DFT results

monoclinic Ga2O3, defect pair of a magnesium substitutional on gallium and a gallium vacancy defect, Ga sites: CN = 4 to O, d_avg = 1.84 Å, and CN = 4 to O, d_avg = 1.84 Å, M = 2 μB (q = +2), 1 μB (q = +1) / DD-r²SCAN (remark: the same atoms are lower as another defect; such barriers missed their lab check, and real ones can be far lower) / ΔEb for e⁻ capture (Marcus), initial charge state +2 1.27 eV
amorphous In-Ga-Zn oxide (In:Ga:Zn = 1:3:6), O atom (neighbours Ga at 1.96 Å (which has 4 O), Ga at 1.98 Å (4 O), Zn at 1.98 Å (4 O), Zn at 2.24 Å (4 O); 2.81 Å from the defect) at an O vacancy (charge +2; the missing O was bonded to 2 Ga and 2 Zn; nearest metals Zn at 2.1 Å, Ga at 2.5 Å, Zn at 2.5 Å, Ga at 3.3 Å and Ga at 3.3 Å), 1 eV broadening, energy scale calibrated to ZnO's measured peak / r²SCAN with a full core hole (remark: not checked against measurements; a learned potential made the glass; includes a lasting rearrangement of the glass) / O K-edge XAS peak cross-section (1st of 3 peaks) 1.25 Mb / O K-edge XAS peak cross-section (peak 2 of 3) 1.05 Mb / maximum cross-section of the 3rd of 3 peaks in the O K-edge absorption spectrum 0.46 Mb
chlorinated α-Al2O3(0001) surface with 5.1 terminal Cl/nm² and 5.1 bridging OH/nm², etch step *AlCl + HF(g) → *AlCl-F + H (on 1 O) (HF splitting its H-F bond), simulation box with 1.37 nm² in-plane area / RPBE//r²SCAN+rVV10 (remark: not checked against measurements) / binding energy of the reactant to the surface (negative if bound) -0.01 eV / energy change on forming the product from the separated reactants 0.21 eV / E_product,min − E_reactants for the same dissociation, product bonding not necessarily as written -0.10 eV
bare CoSi2(111), ending in a Si-Co-Si trilayer, surface Co atom (bonded to 7 Si, and to N of the adsorbate; 0.4 Å below the adsorbate-free surface's top heavy atom) beside intact adsorbed benzotriazole, coverage 0.91 per nm² / PBEsol ΔSCF on r²SCAN+rVV10 geometries (remark: its lab check passed, but had no case like this; its calibration, in a metal, may not carry over) / Co 2p3/2 BE (vs. EF, one-point calibration to experiment) 778.66 eV